Calculated properties

DFT-r2SCAN gives Pd3Si (C2/m) an avg. Im ε_inter for λ from 800 to 2500 nm of 48.
DFT-r2SCAN predicts that TiNbCAs (P-6m2) has an avg. Im ε_inter for λ from 800 to 2500 nm of 39.
DFT-r2SCAN predicts that UCoGa5 (P4/mmm) has an avg. Im ε_inter for λ from 800 to 2500 nm of 28.
DFT-r2SCAN predicts that TiRhAl (P-62m) has an avg. Im ε_inter for λ from 800 to 2500 nm of 37.